Calculated properties

[PBEsol ΔSCF on r2SCAN+rVV10 geometries] clean Mo(110), surface Mo atom (bonded to 10 Mo, and to 2 C and W of the adsorbate; level with the adsorbate-free surface's top heavy atom) beside the adsorbed product of the step W(CO)5* → W(CO)4* + CO* (earlier: W(CO)6 dissociates at its bond to CO), coverage 0.89 per nm² (remark: its lab check passed, but had no case like this; the product may have lower forms): E_B(Mo 3d5/2) (E_F = 0, calibrated to one experimental line) = 227.68 eV, XPS chemical shift of Mo 3d5/2 from the substrate component = -0.22 eV